First-principles data

compound  symmetry  method  remark  heat of formation [eV/atom]
HfCu2Al  P63/mmc, hexagonal  DFT (r2SCAN)  -  -0.36
NbMo5PtAl  Pmm2, orthorhombic  PET-MAD-S 1.6 (machine-learned potential)  -  -0.27
Ga2C  P63/mmc, hexagonal  hybrid DFT (HSE06)  -  0.45
PoTeCl2  C2/m, monoclinic  rev-vdW-DF2  doubtful: it includes the strain energy of another functional's geometry  -0.49
TiTaAl4  Amm2, orthorhombic  MS-PBEl  -  -0.33
Au2SbTe  P-6m2, hexagonal  hybrid DFT (HSE06)  -  0.05
Cu2ZnSiS2Te2  C2, monoclinic  DFT (PBEsol)  -  -0.33
LaY3O6  R3, rhombohedral  vdW-DF-C09  doubtful: it includes the strain energy of another functional's geometry  -3.80
TiNbCu6  P4/mmm  r2SCAN+rVV10  -  0.00
PdNiIn2  Fm-3m, cubic  DFT (LDA)  -  -0.33
TiHfZr2  P4/mmm, tetragonal  PBEsol+SOC  -  0.07
Sr2MoWO6  P-1, triclinic  vdW-DF-cx  doubtful: it includes the strain energy of another functional's geometry  -2.59